crystal; symmetry; system; functional; volume [Å^3/atom]
Ca2CO4; Pnma, #62; -; PBEsol; 12.1
MoHf2S6; R-3, #148; under 2 GPa; r2SCAN+D3(BJ); 20.0